Q: What does r²SCAN give for an O atom (bonded to 4 In; 3.81 Å from the defect) (the lower in shift of 2 such) at an O vacancy holding one H (charge -1; as H on metal; the missing O was bonded to 1 In and 2 Ga; nearest metals Ga at 1.6 Å, In at 1.7 Å, Ga at 2.1 Å, In at 3.5 Å and In at 3.6 Å) in a-In–Ga–Zn–O with cation ratio In:Ga:Zn = 4:1:1 (remark: not checked against measurements; a learned potential made the glass; it may ionize in a larger cell; metals trap two of the electrons, and in HSE06 such forms are almost never as stable as charge +1; without the cell's charged background, about 0.2 eV higher per unit of positive charge; with the core hole its sign may differ)?
A: The initial-state O 1s binding-energy shift (relative to its element's mean in the defect-free film) is 0.09 eV and the initial-state O 1s binding-energy shift (relative to the same atom without the defect) is -0.04 eV.

Q: What does r²SCAN give for an O atom (bonded to 1 In, 1 Ga and 2 Zn; 3.75 Å from the defect) at interstitial H (charge -1; as a hydroxyl; nearest metals Zn at 2.5 Å, Zn at 2.6 Å, In at 2.7 Å, In at 2.8 Å and In at 3.1 Å) in a-In–Ga–Zn–O with cation ratio In:Ga:Zn = 1:3:6 (remark: not checked against measurements; a learned potential made the glass; metals trap two of the electrons, and in HSE06 such forms are almost never as stable as charge +1; without the cell's charged background, about 0.2 eV higher per unit of positive charge; with the core hole its sign may differ)?
A: The initial-state O 1s binding-energy shift (relative to its element's mean in the defect-free film) is 0.13 eV and the initial-state O 1s binding-energy shift (relative to the same atom without the defect) is 0.09 eV.